crystal & space group & case & method & remark & result \\
\hline
nitrogen diffusion toward the stepped Ir(211) surface from below & - & least strongly bound atom of the N adlayer (9.6 nm⁻², 7 per cell), from its lowest-energy site within 2.15 Å below the surface to its lowest-energy adsorption site, other adatoms remaining on the surface & BEEF-vdW on rescaled rev-vdW-DF2 geometries & not checked against measurements & overall ΔE‡ (no ZPE correction) 0.44 eV \\
trimolybdenum silicide & Pm$\bar{3}$n & Co diffusion by exchange with a vacancy, substitutional on the Mo site, paired with V_Mo & optB86b-vdW on r2SCAN geometries & - & Co magnetic moment at the saddle point 0 Bohr magnetons \\
single interstitial K atom in a-Ta$_{50}$Si$_{20}$N$_{30}$ & - & seeded in the largest open-volume sites and relaxed, site-averaged & RPBE on r2SCAN geometries & not checked against measurements; a learned potential made the glass & solution energy referenced to bulk K 3.31 eV \\
amorphous In-Ga-Zn oxide (In:Ga:Zn = 2:1:3) & - & In atom (neighbours O at 2.12, 2.12, 2.15, 2.15, 2.20 and 2.30 Å; nearest metal Zn at 3.02 Å; 2.78 Å from the defect) at interstitial H (charge +1; as a hydroxyl; nearest metals In at 2.5 Å, Zn at 2.6 Å, In at 2.6 Å, Zn at 2.7 Å and Zn at 2.8 Å) & LAK on r2SCAN geometries & such values missed their lab check, which had only other elements; a learned potential made the glass & quadrupole coupling constant C_Q of ¹¹⁵In -104 MHz; electric field gradient asymmetry parameter 0.70 \\